DFT results

Compound; Space group; Case; Method; Remark; Result
gallium(III) arsenide; F-43m; ordered alloy with antimony at a site fraction x = 1/8 on the arsenic sublattice, electrically neutral F-43m cell of Ga8As7Sb, shear loading along [11-2] on (111), fully relaxed apart from the imposed shear; r²SCAN; -; "true shear stress (at 21% shear strain) 5.17 GPa; true shear stress (at 24.5% shear strain) 5.49 GPa; true shear stress (at 28% shear strain) 5.69 GPa; true shear stress (at 31.5% shear strain) 5.74 GPa; true shear stress (at 35% shear strain) 5.73 GPa; true shear stress (at 38.5% shear strain) 5.73 GPa"
AlN; P63mc; ordered alloy with C on 1 of 8 N sites, wurtzite structure, neutral Al8N7C cell of symmetry Cm, in shear on (10-10) along [-12-10], other stresses relaxed; r²SCAN; the cell distorts with no load, and only one orientation of that was followed; "true shear stress (at 21% shear strain) 17.2 GPa; true shear stress (at 22.8% shear strain) 17.1 GPa; true shear stress (at 24.5% shear strain) 16.1 GPa"
cubic indium(III) phosphide; F-43m; (111)[1-10] shear loading, all other σ_ij = 0; RPBE; -; "true shear stress (at 36.8% shear strain) 4.88 GPa; true shear stress (at 38.5% shear strain) 4.67 GPa"
cubic tantalum metal; Im-3m; (112)[-1-11] shear at a constant hydrostatic pressure of 4 GPa, other stress components relaxed, stress and strain relative to the hydrostatic state; GGA-PBEsol; past the first instability in r2SCAN; "true shear stress (at 17.5% shear strain) 7.31 GPa; true shear stress (at 19.8% shear strain) 7.44 GPa; true shear stress (at 21% shear strain) 7.42 GPa; true shear stress (at 22.8% shear strain) 7.18 GPa; true shear stress (at 24.5% shear strain) 6.60 GPa"
elemental silicon; Fd-3m; ordered alloy with beryllium at a site fraction x = 1/16 on the silicon sublattice, electrically neutral F-43m cell of Si15Be, shear loading along [11-2] on (111), fully relaxed apart from the imposed shear; r²SCAN; -; true shear stress (at 42% shear strain) 8.39 GPa
cubic tantalum mononitride; Fm-3m; (110)[1-10] shear loading, all other σ_ij = 0; GGA-PBEsol; in r2SCAN the structure is unstable, or nearly so, even before it's strained; "true shear stress (at 1.4% shear strain) 4.61 GPa; true shear stress (at 3.5% shear strain) 10.7 GPa; true shear stress (at 7% shear strain) 18.0 GPa; true shear stress (at 10.5% shear strain) 22.5 GPa; true shear stress (at 14% shear strain) 24.3 GPa; true shear stress (at 16% shear strain) 24.5 GPa"
cubic wolfram; Im-3m; (001)[100] shear loading, all other σ_ij = 0; r²SCAN; -; "true shear stress (at 21% shear strain) 28.7 GPa; true shear stress (at 23.7% shear strain) 30.1 GPa; true shear stress (at 24.5% shear strain) 30.3 GPa; true shear stress (at 25.4% shear strain) 29.9 GPa; true shear stress (at 26.2% shear strain) 27.1 GPa; true shear stress (at 28% shear strain) 11.9 GPa"
hexagonal zirconium boride; P6/mmm; AlB2 structure, sheared on the (10-11) plane in the [-12-10] direction, all other stresses zero; GGA-PBEsol; -; "true shear stress (at 1.4% shear strain) 3.70 GPa; true shear stress (at 3.5% shear strain) 9.22 GPa; true shear stress (at 7% shear strain) 18.1 GPa; true shear stress (at 10.5% shear strain) 26.3 GPa; true shear stress (at 14% shear strain) 33.4 GPa; true shear stress (at 17.5% shear strain) 39.3 GPa"
GaN; P63mc; wurtzite structure, in shear on (0001) along [2-1-10], other stresses relaxed; r²SCAN; -; "true shear stress (at 1.4% shear strain) 1.34 GPa; true shear stress (at 3.5% shear strain) 3.36 GPa; true shear stress (at 7% shear strain) 6.63 GPa; true shear stress (at 10.5% shear strain) 9.73 GPa; true shear stress (at 14% shear strain) 12.6 GPa; true shear stress (at 17.5% shear strain) 15.0 GPa"
cubic nickel monoaluminide; Pm-3m; (110)[001] shear loading, all other σ_ij = 0; r²SCAN; -; "true shear stress (at 1.4% shear strain) 1.85 GPa; true shear stress (at 3.5% shear strain) 4.62 GPa; true shear stress (at 7% shear strain) 8.99 GPa; true shear stress (at 10.5% shear strain) 12.7 GPa; true shear stress (at 14% shear strain) 15.6 GPa; true shear stress (at 17.5% shear strain) 17.5 GPa"